DFT results

With r²SCAN+U shifted to the HSE06 gap, we obtain for K$_3$Ca$_2$WO$_6$ (C2/m) a computed absorption onset relative to the band gap of 0.18 eV, a direct absorption onset at α = 10 μm⁻¹ of 4.48 eV, an α at 589 nm (direct transitions only) of 0.82 per μm and an ideal solar cell efficiency for a 0.5 μm thick absorber with direct absorption only of 11.8 %.